Relaxed structures from a DFT study of Al on Hf's site next to N on O's site in HfZrO4 (Pc); polar orthorhombic phase, Hf and Zr in alternate (001) planes, on the O site with 2 Hf and 1 Zr at a mean 2.11 Å

They can include metastable forms, forms that only their symmetry keeps from distorting, and reference structures, such as a clean host or a free molecule. Many lattices were held, and may come from another functional. Learned potentials proposed many of the starting structures, and made any amorphous part.

A supercell with the defect (1 Al, 23 Hf, 1 N, 95 O and 24 Zr atoms, charge -1, net moment 1 μB), relaxed in HSE06:
144
Lattice="-5.2731 -10.1022 5.0861 -5.25 5.0511 -10.1482 5.2808 -5.0511 -10.1641" pbc="T T T"
Zr -0.121 -1.129 -17.838
O -1.402 -4.871 -16.487
O -1.377 0.189 -16.54
O -0.704 -2.189 -15.977
Hf -2.441 -6.233 -15.216
Hf 0.187 -3.859 -15.24
Hf -2.421 -1.174 -15.25
Al -4.869 -8.874 -15.027
O -3.805 -5.225 -13.957
O -1.174 -4.865 -13.965
O -3.806 -0.186 -13.969
O -1.178 0.178 -13.998
O -4.537 -7.922 -13.399
O -1.91 -7.218 -13.413
O -4.551 -2.874 -13.425
O 0.702 -2.861 -13.447
O -1.921 -2.176 -13.443
Zr -2.754 -8.905 -12.673
Zr -5.395 -6.257 -12.671
Zr -0.142 -6.234 -12.688
Zr -2.772 -3.861 -12.684
Zr 2.482 -3.887 -12.707
Zr -0.141 -1.177 -12.702
Zr -2.79 1.192 -12.697
O 3.682 -5.054 -11.579
O -4.024 -10.288 -11.415
O -1.394 -9.926 -11.402
O -4.041 -5.232 -11.398
O 1.151 -5.207 -11.411
O -1.43 -4.871 -11.404
O -4.036 -0.174 -11.411
O -1.407 0.184 -11.43
O -3.34 -7.905 -10.862
O -0.721 -7.258 -10.874
O 1.945 -2.863 -10.884
O -3.35 -2.845 -10.881
O -5.976 -2.2 -10.853
O -0.71 -2.196 -10.897
O -3.353 2.222 -10.896
O -5.965 -7.243 -10.841
Hf 2.825 -6.214 -10.169
Hf -2.443 -1.171 -10.159
Hf -2.436 -11.283 -10.149
Hf -5.062 -8.926 -10.149
Hf 0.196 -8.929 -10.146
Hf -2.441 -6.23 -10.139
Hf -5.083 -3.883 -10.135
Hf 0.177 -3.867 -10.149
Hf -5.076 1.175 -10.145
O 4.176 -4.831 -9.031
O -3.814 -10.281 -8.891
O -1.183 -9.931 -8.88
O -3.809 -5.226 -8.877
O 1.466 -5.216 -8.898
O -6.444 -4.879 -8.869
O -1.174 -4.88 -8.886
O -3.811 -0.175 -8.888
O -6.442 0.182 -8.876
O -1.186 0.18 -8.909
O -1.917 -12.291 -8.35
O 0.724 -7.908 -8.357
O 3.358 -7.205 -8.351
O 0.719 -2.863 -8.366
O -1.913 -2.188 -8.376
O -4.538 2.208 -8.373
O -4.547 -7.929 -8.34
O -7.181 -7.236 -8.338
O -1.917 -7.238 -8.342
O -4.552 -2.867 -8.345
O -7.2 -2.18 -8.311
Zr -0.151 -11.338 -7.6
Zr -2.769 -8.933 -7.599
Zr 2.496 -8.902 -7.614
Zr -5.419 -6.245 -7.597
Zr -0.14 -6.235 -7.603
Zr -2.779 -3.86 -7.602
Zr 2.508 -3.86 -7.638
Zr -5.42 -1.191 -7.596
Zr -0.144 -1.181 -7.625
Zr -2.784 1.191 -7.611
Zr -8.103 -3.855 -7.527
O -1.407 0.174 -6.364
O -4.046 -10.284 -6.338
O 1.213 -10.306 -6.326
O -1.405 -9.965 -6.316
O -4.049 -5.231 -6.324
O 1.232 -5.229 -6.34
O -9.413 -5.144 -6.253
O -6.7 -4.884 -6.318
O -1.412 -4.878 -6.331
O -4.051 -0.169 -6.339
O -3.344 -7.909 -5.797
O 1.912 -7.909 -5.804
O -0.718 -7.266 -5.809
O -5.987 -7.248 -5.785
O 1.927 -2.863 -5.794
O -3.357 -2.847 -5.812
O -5.983 -2.202 -5.786
O -0.719 -2.21 -5.837
O -3.344 2.191 -5.792
N -0.676 -12.503 -5.746
O -8.613 -2.869 -5.7
Hf -5.079 -8.925 -5.077
Hf 0.184 -8.937 -5.07
Hf -7.743 -6.211 -5.055
Hf -2.444 -6.231 -5.067
Hf -5.08 -3.873 -5.059
Hf 0.192 -3.86 -5.064
Hf -2.437 -1.177 -5.077
Hf -2.425 -11.318 -5.046
O -1.181 0.18 -3.858
O -3.829 -10.278 -3.807
O -1.178 -9.936 -3.805
O -9.068 -5.168 -3.803
O -3.812 -5.226 -3.804
O -6.444 -4.87 -3.797
O -1.179 -4.896 -3.813
O -3.829 -0.192 -3.817
O -4.561 -7.921 -3.276
O -7.202 -7.219 -3.266
O -1.923 -7.247 -3.28
O -4.562 -2.871 -3.273
O 0.701 -2.865 -3.278
O -1.916 -2.217 -3.333
O -1.96 -12.237 -3.188
Zr -2.781 -8.93 -2.533
Zr -5.414 -6.24 -2.526
Zr -0.154 -6.245 -2.527
Zr -2.775 -3.854 -2.527
Zr -0.164 -1.142 -2.485
O -1.427 -4.891 -1.253
O -4.044 -10.294 -1.243
O -1.418 -9.914 -1.242
O -4.055 -5.237 -1.244
O -3.354 -7.901 -0.744
O -5.995 -7.262 -0.728
O -3.372 -2.843 -0.739
O -0.741 -2.244 -0.73
Hf -2.454 -11.276 0.022
Hf -5.08 -8.931 -0.001
Hf -2.465 -6.239 0.022
O -3.828 -10.282 1.305
O -3.814 -5.205 1.273
O -4.541 -7.899 1.747
